DFT results

Task: estimate the rev-vdW-DF2 result for the elementary step CH3C(CH2)(CH3)N* + * → CH3C(CH2)CH3* + N* on W(110) (remark: this method missed its lab check).
Answer: activation energy from the adsorbed reactant 0.71 eV

Task: estimate the DD-r²SCAN result for a substitutional Sb impurity at the N site in beta-silicon nitride (N site, CN = 3 (Si), d_avg = 1.74 Å, M = 1 μB (q = +3), 0 μB (q = +2), metastable at q = +2) (remark: it has rearranged away from the named sites; such values missed their lab check).
Answer: reorganisation energy λ for q = +3, starting at the q = +2 equilibrium geometry 0.83 eV, S (q = +3, from the q = +2 geometry) 19, effective mode energy in charge state +3, one-dimensional +3/+2 configuration coordinate 36 meV, reorganisation energy λ for q = +2, starting at the q = +3 equilibrium geometry 0.88 eV, S (q = +2, from the q = +3 geometry) 19 and effective mode energy in charge state +2, one-dimensional +3/+2 configuration coordinate 38 meV

Task: estimate the HSE06 on r²SCAN geometries result for an O atom (bonded to 1 Ga and 2 Zn; 3.03 Å from the defect) at an O vacancy (charge 0; the missing O was bonded to 1 Ga and 3 Zn; nearest metals Zn at 1.3 Å, Zn at 1.6 Å, Zn at 1.8 Å, Ga at 2.3 Å and Zn at 3.3 Å) in amorphous Ga-Zn-O with Ga:Zn = 1:5 (remark: such values missed their lab check; a learned potential made the glass).
Answer: ¹⁷O quadrupole coupling constant (C_Q) -4.67 MHz

Task: estimate the PBEsol result for interstitial hydrogen at the coincidence boundary between RuAl(110) and the Si-terminated (111) surface of 3C-SiC (A = 1.64 nm² per solute, coincidence lattice of 13:20 surface meshes, azimuthal rotation 16.1°, SiC strained by 0.8% and -1.3%) (remark: the same calculation in r2SCAN missed its lab check; an idealized interface, with no sites tried inside the SiC).
Answer: solute-induced change in the work of separation per solute atom in the Rice-Wang model, solute on the RuAl side after fracture (negative = embrittling) -0.37 eV

Task: estimate the PBEsol result for an isolated Ti adatom on single-layer WS2 (unreacted adsorbed state) (remark: the same calculation in r2SCAN+rVV10 missed its lab check).
Answer: binding energy relative to the free atom (positive = bound) 2.51 eV

Task: estimate the RPBE//rev-vdW-DF2 result for the reaction Rh(acac)3* → Rh(CH3C(O)CHC(CH2)O)(acac)2* + H* on Rh(111) precovered with 2.5 CH3 per nm² (1.57 nm² cell, acac: acetylacetonate) (remark: the search may have missed a lower arrangement of the layer).
Answer: transition-state destabilisation relative to the clean surface, both energies referenced to the gas (positive = less stable) -0.20 eV

Task: estimate the r²SCAN+rVV10 result for the etch step *Cu + *Br → CuBr(g) (the Cu is an adatom, and takes Br from the terrace) on Cu(111) with 1.1 Br per nm² on its terrace (0.88 nm² cell).
Answer: ZPE correction to the activation energy -0.01 eV and ZPE correction to the reaction energy toward the non-interacting products -0.02 eV

Q: What does r²SCAN ΔSCF on r²SCAN+rVV10 geometries give for an O atom (in HO2; bonded to O, and to 2 Hf of the surface) of reacted H2O2 (split into HO2 (on Hf) and H (on O)) on clean m-HfO2(-111) (at a coverage of 0.76/nm²) (remark: not checked against measurements; other products may be lower)?
A: The initial-state part of the O 1s shift (relative to O bonded to H and O in gaseous H2O2) is -0.32 eV.

Task: estimate the RPBE result for Cl in place of Co at the B20 CoSi(001) ∥ O-terminated α-quartz SiO2(0001) coincidence interface (A = 1.54 nm² per solute, coincidence lattice of 8:7 surface meshes, azimuthal rotation 0°, SiO2 strained by 2.9% and 1.8%) (remark: the same calculation in r2SCAN missed its lab check; an idealized interface, with no sites tried inside the SiO2; the partner has distorted; the host has moments that may be an artifact; the interface was relaxed in a higher electronic state; the fracture surfaces are metastable; the conductor would break within itself first; the bare oxygen-rich face may have a lower form).
Answer: solute-induced change in the work of separation per solute atom in the Rice-Wang model, solute on the CoSi side after fracture (negative = embrittling) -1.31 eV

Task: estimate the RPBE//PBE0-D3(BJ) result for the gas-phase reaction WO2F2 → WO2F + F.
Answer: ΔrH(298 K) 573.1 kJ mol⁻¹

Task: estimate the HSE06 on r²SCAN+rVV10 geometries result for orthorhombic Pca2_1 HfO2 with Gd and Sc on 3.12% and 3.12% of the cation sites and compensating V_O on 1.56% of the O sites (σ = 0, one Hf30GdScO63 SQS supercell, coherent polarization reversal with polar/spacer layer exchange) (remark: not checked against measurements; may be too low, as this method's own top may lie elsewhere; another path to the same state is lower).
Answer: transition-state energy for polarization switching, relative to the initial polar state 55.4 meV per formula unit

Task: estimate the ωB97M-V//PBE0-D3(BJ) in PySCF result for the gas-phase reaction Sn(nPr)Cl3 → SnCl3 + nPr.
Answer: bond dissociation enthalpy at 298 K 277.1 kJ mol⁻¹

Task: estimate the ωB97M-V/SMD//B3LYP-D4 result for the aqueous cleavage of the Si-Cl bond of SiH3-Cl by HF2⁻ (3 further explicit waters, etchant at 1 mol/L, associative path) (remark: this method missed its lab check; no saddle was found, so a constrained structure stands in for it).
Answer: Gibbs energy of activation Δ‡G for TS1 measured from the isolated reactants (formation of the Si-F bond, 25 °C) 24.6 kJ mol⁻¹ and ΔG_TS2 relative to the free reactants (Si-Cl breaking, T = 25 °C) -6.7 kJ mol⁻¹

Q: What does CCSD(T)//ωB97X-D3(BJ) give for gaseous WCl3Br (name: bromotrichlorotungsten) (remark: not checked against measurements)?
A: The IP_vert is 8.19 eV, the first adiabatic ionization energy is 8.04 eV, the VEA is 1.62 eV, the AEA is 2.30 eV and the anion vertical electron detachment energy (VEDE) is 2.85 eV.

Task: estimate the r²SCAN+rVV10//rev-vdW-DF2 result for F atom transfer from adsorbed SiCl2F2 to the Si-terminated TaSi2(10-12) surface, leaving SiCl2F* (remark: not checked against measurements).
Answer: ΔrE for separately adsorbed species -0.29 eV

Task: estimate the ωB97M-V without VV10//ωB97X-D3(BJ) result for gaseous ZnH (name: zinc monohydride) (remark: not checked against measurements).
Answer: static isotropic electronic polarizability α_iso 6.04 Å3

Q: What does scalar-relativistic r²SCAN give for an isolated pair of neutral Te and Pt atoms (lowest electronic state found, positive if the Pt end is positive)?
A: The dipole moment at R = 1.5 Å is 0.13 D, the dipole moment at R = 1.6 Å is 0.36 D, the dipole moment at R = 1.8 Å is 0.47 D, the dipole moment at R = 2 Å is 0.40 D and the dipole moment at R = 2.2 Å is 0.31 D.

Q: What does r2SCAN give for Co interstitial in hydrogenated amorphous silicon nitride (a-SiN:H, 20 at.% H) (charge state q = +1, lowest-energy site per supercell, averaged over supercells) (remark: this method missed its lab check; the glass is a bond-switching model)?
A: The nearest-neighbor distance of Co is 1.70 Å.

Task: estimate the ωB97X-D3(BJ) result for gaseous GePhCl3⁻ (doublet, anion of: trichloro(phenyl)germane).
Answer: Ge–C distance (center to ligand) 1.982 Å, shortest distance from the central germanium atom to a ligand chlorine atom 2.221 Å, largest Ge–Cl separation between centre and ligand 2.375 Å, smallest C–Ge–Cl bond angle 98 °, largest carbon–germanium–chlorine bond angle 101 ° and narrowest Cl–Ge–Cl angle 98 °

Q: What does rev-vdW-DF2//r²SCAN+rVV10 give for the reaction O-H* + HfCl4 → O-HfCl3* + HCl on amorphous Al2O3 with 7.2 OH/nm² (in-plane cell area 1.11 nm²) (remark: r2SCAN+rVV10 missed its lab check on barriers; includes a surface proton's move; one patch of a glass that a learned potential made; other bonds change too; the saddle may be that of another motion; the slab has a lower form)?
A: The activation energy from the adsorbed state is 0.83 eV.

Q: What does r²SCAN+rVV10 give for the reaction B-C + H2O → B-OH + H-C of one molecule with one B-C bond in amorphous SiBCN with 8% H (modelled as Si28B24N54C8H10) (at one 1.55 Å bond picked as typical, with the attacked B bonded to 2 N and 1 C, and the leaving C to 2 B and 2 Si at angles of 99°, 111° and 118° to the bond, with the molecule beside it, before it reacts) (remark: the glass is a bond-switching model)?
A: The Bader effective charge of the B being attacked is 2.20 e, the leaving C Bader charge is -2.73 e, the Bader charge of the oxygen from the molecule is -1.26 e and the Bader charge on the transferred H atom is 0.62 e.

Q: What does HSE06 + transition-state theory with r²SCAN prefactors give for amorphous indium gallium zinc oxide (In:Ga:Zn = 2:1:3 in atomic ratio) with interstitial hydrogen (sample #6, 162 atoms) (remark: a learned potential made the glass; the activation energy is too high, to judge by measurements)?
A: The log₁₀ Dq (cm² s⁻¹), q = +1, at 100 °C is -20.2, the log₁₀ Dq (cm² s⁻¹), q = +1, at 200 °C is -16.1, the log₁₀ Dq (cm² s⁻¹), q = +1, at 300 °C is -13.5 and the log₁₀ Dq (cm² s⁻¹), q = +1, at 400 °C is -11.7.

Task: estimate the PW6B95-D3(BJ)//ωB97X-D3(BJ) result for the product complex of the gas-phase reaction Si(CH3)3(N(CH3)2) + Si(NH2)(OSiH3)3 → Si(CH3)3(NHSi(OSiH3)3) + HN(CH3)2 (singlet; second reactant: a molecular model of an amino group on oxide; surface modeled: silicon oxynitride) (remark: not checked against measurements).
Answer: H(298 K) − ΣH(free reactants, 298 K) -56.0 kJ mol⁻¹

Q: What does rev-vdW-DF2//r²SCAN+rVV10 give for BF3 adsorbed on Si(100)-(2×1), with one NH2 and one H on each dimer, and every NH2 on the same side of the row (coverage 0.85 per nm², intact) (remark: not checked against measurements)?
A: The adsorbate binding energy Eb (more negative = stronger binding) is -1.32 eV.